We ran ωB97M-V/SMD//B3LYP-D4 on the aqueous oxidation of the Si-Si bond of SiF-Si at a corner of a ten-atom cage cut from silicon and capped with H, as on a (111) face (a cluster model of silicon) by HO2⁻ (3 further explicit waters, etchant at 1 mol/L, multistep oxidation) (remark: this method missed its lab check) and found that its electronic energy of the intermediate relative to the separated reactants (with the bond whole) is -55.5 kJ/mol and its electronic energy of the second transition state relative to the separated reactants (Si-O forms, Si-Si breaks, O-O breaks and H transfer) is -22.2 kJ/mol.
We ran ωB97M-V/SMD//B3LYP-D4 on the splitting of the Sn–N bond of Sn(OH)₃-NHSn(OH)₃ (a molecular model of the oxidised surface of tin nitride) on reaction with HF in water (3 extra explicit H2O, [etchant] = 1 M, incoming ligand coordinates to the metal first) (remark: this method missed its lab check; includes the metal's uptake of water; the metal may hold too few waters; forms with a further bridge, which can be much lower, were left out) and found that its electronic energy of the intermediate relative to the separated reactants (with the bond whole and a new group other than water on the metal) is -213.6 kJ/mol, its electronic energy of the second transition state relative to the separated reactants (Sn-N breaks and H transfer) is -145.1 kJ/mol and its electronic energy of the product complex relative to the separated reactants is -221.5 kJ/mol.